Q: What does PBEsol give for a substitutional vanadium impurity at the hafnium site (next to 1 Hf, 12 Mn and 3 Nb) in Hf₃NbMn₈ in P3m1, no. 156 (substitution level 1/9)?
A: The lattice constant a is 4.791 Å, the lattice constant c is 7.927 Å, the mean distance from the doped site to its 16 nearest neighbours is 2.802 Å and the change in volume per atom is -1.469 %.

Task: estimate the r2SCAN result for a neutral missing oxygen atom (site 1 of 4) in Ba₂Ta₅O₉ in P4/mmm, no. 123 (32-atom host supercell).
Answer: density of states within about 0.4 eV of the Fermi level 0.186 states/eV per atom

Q: What does r2SCAN+SOC give for Ba₂Au₃Sn₄Ge in P4̄m2, no. 115?
A: The density of states within about 0.4 eV of the Fermi level is 0.355 states/eV per atom.

Task: estimate the r2SCAN result for a neutral silver-on-scandium antisite defect in Sc₂Ag₂SnS₆ in C2/m, no. 12 (33-atom host supercell).
Answer: mean outward shift of the defect site's first shell of neighbours 0.021 Å and largest shift of a host atom 0.247 Å

Task: estimate the r2SCAN result for the Ca₂Ag(101̄0) surface in P6̄2m, no. 189 (film 21.2 angstroms in thickness).
Answer: calculated band gap 0.00 eV

Task: estimate the PBEsol result for Mn₂TiS₄ in C2/m, no. 12.
Answer: volume 15.2 Å³ per atom

Q: What does LDA give for ZrW2MoSe5S3 in Pm (remark: doubtful: it includes the strain energy of another functional's geometry)?
A: The energy of mixing from ZrW2MoS8 and ZrW2MoSe8 in the Pmm2 structure is 7.839 meV/atom.

Q: What does PBEsol give for the dicobalt nitride(100) surface in Pnnm, no. 58 (film 10.6 angstroms in thickness)?
A: The mean distance to the nearest neighbour is 1.844 Å, the distance between the film's outermost nuclei is 9.573 Å and the shortest distance between two atoms is 1.774 Å.

Q: What does r2SCAN give for the Y₄CoAg(100) surface in C2/c, no. 15 (film 8.1 angstroms in thickness) (remark: doubtful: it includes the strain energy of another functional's geometry)?
A: The surface energy is 1.09 J/m².

Task: estimate the r2SCAN+D3(BJ)-ATM result for calcium hafnium oxide in R3̄, no. 148.
Answer: energy of formation -3.66 eV per atom
Experiment gives CaHfO3 (Pnma) a formation enthalpy of -425.1 kcal/mol (298 K).

Q: What does sX-LDA give for ZnSiO3 in R3m?
A: The calculated band gap is 4.02 eV.

Q: What does PBEsol give for the VMo₄(100) surface in C2/m, no. 12 (film 12.6 angstroms in thickness)?
A: The surface energy is 3.22 J/m².